r2SCAN with half a core hole gives a random O atom in amorphous indium zinc oxide with an atomic In:Zn ratio of 1:1 (defect-free) (remark: such values missed their lab check; a learned potential made the glass) a 1-sigma spread of the intensity-weighted mean energy of the O K-edge absorption over 56 sites of 0.30 eV, an E_centroid (O K-edge XAS, 528–548 eV, 1 eV broadening, calibrated to expt. ZnO peak, avg. of the 3 sites bonded to 2 In + 1 Zn) of 538.35 eV, an E_centroid (O K-edge XAS, 528–548 eV, 1 eV broadening, calibrated to expt. ZnO peak, avg. of the 20 sites bonded to 2 In + 2 Zn) of 538.58 eV, an E_centroid (O K-edge XAS, 528–548 eV, 1 eV broadening, calibrated to expt. ZnO peak, avg. of the 13 sites bonded to 3 In + 1 Zn) of 538.35 eV, an O K-edge XAS centroid (528–548 eV, 1 eV broadening, calibrated to the measured ZnO peak, averaged over the 6 O sites bonded to 4 In) of 538.14 eV and an E_centroid (O K-edge XAS, 528–548 eV, 1 eV broadening, calibrated to expt. ZnO peak, avg. of the 8 sites bonded to 1 In + 3 Zn) of 538.64 eV.
LAK with a full core hole on r2SCAN geometries gives a hydroxyl's O at interstitial H (charge +1) in amorphous In-Ga-Zn oxide (In:Ga:Zn = 1:4:1) (remark: such values missed their lab check; a learned potential made the glass; some sites include a lasting rearrangement of the glass) a 1-sigma spread of the intensity-weighted mean energy of the O K-edge absorption over 32 sites of 0.32 eV, an O K-edge XAS centroid (528–548 eV, 1 eV broadening, calibrated to the measured ZnO peak, averaged over the 7 O sites bonded to 2 Ga) of 539.61 eV, an E_centroid (O K-edge XAS, 528–548 eV, 1 eV broadening, calibrated to expt. ZnO peak, avg. of the 6 sites bonded to 1 Ga + 1 Zn) of 539.56 eV, an E_centroid (O K-edge XAS, 528–548 eV, 1 eV broadening, calibrated to expt. ZnO peak, avg. of the 6 sites bonded to 1 In + 1 Ga) of 539.40 eV, an E_centroid (O K-edge XAS, 528–548 eV, 1 eV broadening, calibrated to expt. ZnO peak, avg. of the 3 sites bonded to 1 In + 2 Ga) of 539.69 eV and an O K-edge XAS centroid (528–548 eV, 1 eV broadening, calibrated to the measured ZnO peak, averaged over the 4 O sites bonded to 1 In, 1 Ga and 1 Zn) of 539.52 eV.